Simulation summary

When a substitutional magnesium impurity at the yttrium site in orthorhombic BaYAgTe3 [Cmcm, #63] (Δμ at the growth limit of lowest defect ΔH_f) is calculated with r2SCAN+rVV10 with HSE06 band edges, the ΔH_f (E_F = E_VBM + E_g/2) is 0.12 eV.